Simulation summary

- Ba2SnS4 (P21/c): DFT (r2SCAN) bulk elastic modulus 35 GPa
- Li₂NbF₆ (P3̄1m): DFT (r2SCAN) bulk elastic modulus 64 GPa
- Ac₂Pd₆Si (Fm3̄m): DFT (r2SCAN) bulk elastic modulus 115 GPa
- Na₈HfO₆ (R3̄): DFT (r2SCAN) bulk elastic modulus 77 GPa
- Li₂CaTiO₄ (Pnma): DFT (r2SCAN) bulk elastic modulus 66 GPa
- Nd2MgPd2 (P4/mbm): DFT (r2SCAN) bulk elastic modulus 73 GPa
- AuBO₃ (P2₁/m): r2SCAN+rVV10 bulk elastic modulus 67 GPa
- dinickel silicide (P3̄m1): DFT (r2SCAN) bulk elastic modulus 206 GPa [measured: Ni2Si (orthorhombic Pbnm, Pnma): bulk modulus = 147 GPa (x-ray diffraction)]
- Pu4Ge3 (I-43d): DFT (r2SCAN) bulk elastic modulus 66 GPa
- Y₃Sb₅O₁₂ (P4mm): DFT (r2SCAN) bulk elastic modulus 62 GPa
- ScCo4B4 (P2/c): DFT (r2SCAN) bulk elastic modulus 231 GPa
- CsCl-type ZrRu: DFT (r2SCAN) bulk elastic modulus 193 GPa
- ordered Sn₁.₂₅Ge₀.₇₅O₃ (R3̄): DFT (r2SCAN) bulk elastic modulus 34 GPa
- sodium sulfite (P3̄): DFT (r2SCAN) bulk elastic modulus 47 GPa
- Hf₁₉C₁₂Te₅ (P2/m): DFT (r2SCAN) bulk elastic modulus 168 GPa
- NaTaSe₂ (R3m): r2SCAN+rVV10 bulk elastic modulus 75 GPa
- Pt₄Ge₂SiB (P2₁): DFT (PBEsol) bulk elastic modulus 163 GPa
- NaAlGeO₄ (Pna2₁): DFT (r2SCAN) bulk elastic modulus 51 GPa
- Zr₂Nb₂C₃As (R3̄m): DFT (r2SCAN) bulk elastic modulus 226 GPa
- Cs₂SrF₄ (Cmce): r2SCAN+rVV10 bulk elastic modulus 36 GPa
- Sr3CaBi12 (Pm): r2SCAN+rVV10 bulk elastic modulus 35 GPa
- Cs6TlPb5Br18 (P-1): r2SCAN+rVV10 bulk elastic modulus 18 GPa
- ordered Rb₀.₂₅K₀.₂₅Li₀.₅MnAs (Cm): DFT (r2SCAN) bulk elastic modulus 22 GPa
- TmNiC₂ (Amm2): DFT (r2SCAN) bulk elastic modulus 178 GPa
- Zr₂Ge₂As (Amm2): DFT (r2SCAN) bulk elastic modulus 109 GPa
- KBi2 (C2/m): r2SCAN+rVV10 bulk elastic modulus 20 GPa
- ordered TiGa₀.₅Al₀.₅ (P4/mmm): DFT (r2SCAN) bulk elastic modulus 125 GPa
- Ra₄TiO₆ (R3̄c): DFT (r2SCAN) bulk elastic modulus 74 GPa
- Tl3ReO5 (P21): DFT (r2SCAN) bulk elastic modulus 13 GPa
- ruthenium tetroxide (C2/c): DFT (r2SCAN) bulk elastic modulus 10 GPa
- Al₂Mo₃N₆ (P6₃/mcm): DFT (r2SCAN) bulk elastic modulus 286 GPa
- LaCeN₃ (Cmcm): DFT (r2SCAN) bulk elastic modulus 147 GPa